First-principles data

crystal; case; theory; remark; result
amorphous Ga-Zn mixed oxide with a molar Ga-to-Zn ratio of 5:1; nearest metal to an H on metal at an O vacancy holding two H (charge +2); HSE06 on r2SCAN geometries; "such values missed their lab check; a learned potential made the glass"; "mean absolute ⁷¹Ga quadrupolar coupling constant C_Q over 8 sites where that atom is Ga 20.6 MHz; lower end of the range of unsigned ⁷¹Ga quadrupole couplings C_Q at 8 such gallium sites 13.9 MHz; ⁷¹Ga nuclear quadrupole coupling constant C_Q (largest absolute value, 8 sites with Ga in that position) 34.5 MHz; 1σ site-to-site scatter of the unsigned ⁷¹Ga quadrupole coupling C_Q (e²qQ/h) for 8 sites where the atom in question is Ga 7.4 MHz"
amorphous In-Ga-Zn oxide (In:Ga:Zn = 2:1:1); metal atom (of those within 4 Å) whose 1s level changes most at interstitial H (charge +1); HSE06 on r2SCAN geometries; "such values missed their lab check; a learned potential made the glass; some sites include a lasting rearrangement of the glass"; "mean absolute ⁷¹Ga quadrupolar coupling constant C_Q over 7 sites where that atom is Ga 20.2 MHz; lower end of the range of unsigned ⁷¹Ga quadrupole couplings C_Q at 7 such gallium sites 15.6 MHz; ⁷¹Ga nuclear quadrupole coupling constant C_Q (largest absolute value, 7 sites with Ga in that position) 26.1 MHz; 1σ site-to-site scatter of the unsigned ⁷¹Ga quadrupole coupling C_Q (e²qQ/h) for 7 sites where the atom in question is Ga 4.0 MHz"
amorphous In-Ga mixed oxide with a molar In-to-Ga ratio of 1:5; metal atom (of those within 4 Å) whose 1s level changes most at an O vacancy (charge +2); HSE06 on r2SCAN geometries; "such values missed their lab check; a learned potential made the glass; some sites include a lasting rearrangement of the glass"; "mean absolute ⁷¹Ga quadrupolar coupling constant C_Q over 32 sites where that atom is Ga 25.7 MHz; lower end of the range of unsigned ⁷¹Ga quadrupole couplings C_Q at 32 such gallium sites 11.0 MHz; ⁷¹Ga nuclear quadrupole coupling constant C_Q (largest absolute value, 32 sites with Ga in that position) 49.0 MHz; 1σ site-to-site scatter of the unsigned ⁷¹Ga quadrupole coupling C_Q (e²qQ/h) for 32 sites where the atom in question is Ga 8.4 MHz; mean ⁷¹Ga NQCC magnitude C_Q, averaged over the 28 sites bonded to 4 O 26.3 MHz; mean ⁷¹Ga NQCC magnitude C_Q, averaged over the 4 sites bonded to 5 O 21.6 MHz"